Calculated properties

| crystal | space group | system | method | remark | result |
|---|---|---|---|---|---|
| MnCu<sub>2</sub>S<sub>3</sub>O<sub>9</sub> | P-1 | - | r2SCAN | - | total magnetic moment per atom 0.27 μ_B/atom |
| CaSc<sub>2</sub>NbO<sub>6</sub> | R32 | under an applied pressure of 3 GPa | PBE | - | calculated bandgap 0.00 eV |
| Cu<sub>6</sub>ZnGe | P-6m2 | ε<sub>biax</sub> = -1.6% in the (0001) plane | PBEsol | - | strain along the (0001) plane normal 1.136 % |
| Na2Li2AsBr | R3m, #160 | - | LDA | - | formation energy per atom -0.94 eV/atom |
| ordered W<sub>0.25</sub>Mo<sub>0.75</sub>O<sub>3</sub> | Pm | shear strain of +5.4% between the [100] and [001] directions | rev-vdW-DF2 | - | hole effective mass (harmonic mean over directions) 1.810 mₑ; E(ε) − E(0) 4.488 meV per atom; shear stress 2.075 GPa |
| TlGaSeTe | C2 | shear strain of +3.38% between the [100] and [010] directions | PBE0@PBE | - | calculated minimum direct band gap 1.616 eV |
| ZnCuO<sub>2</sub> | P4mm | - | r2SCAN | doubtful: it includes the strain energy of another functional's geometry | formation energy per atom -0.90 eV/atom |
| PdNi | Imma | - | SevenNet-l3i5 (machine-learned potential) | - | transverse acoustic velocity v<sub>T</sub> in polycrystalline form 2.493 km/s; Debye temperature (elastic) 350.4 K |